crystal & space group & case & functional & calculated VBM–CBM gap [eV] \\
\hline
In3AsS2 & Immm & - & HSE06 & 0.00 \\
sodium calcium lutetium fluoride NaCaLuF6 & Imm2 & - & HSEsol & 8.98 \\
Ba3Sb2O6 & P-1 & start: r²SCAN & GW (G₀W₀@r2SCAN) & 4.80 \\
brownmillerite-type Sr2In2O5 & - & - & DD-RSH-CAM with spin-orbit coupling & 3.55 \\
GaB15Se16 & Cm & - & DD-RSH-CAM with spin-orbit coupling & 2.88 \\
barium beryllium sulfide BaBeS2 & I-42d & - & HSE06 & 3.09 \\
Y4SiTe3 & Cmmm & - & HSE06 & 0.00 \\
Ag24S8BrF7 & R3 & - & HSE06 & 1.47 \\